Calculated properties

[r²SCAN] NaTbO2 in I41/amd: formation energy = -3.06 eV/atom
[r²SCAN+U] KMn3O6 in Cm: density = 3.53 g/cm³, energy above competing phases = 10 meV/atom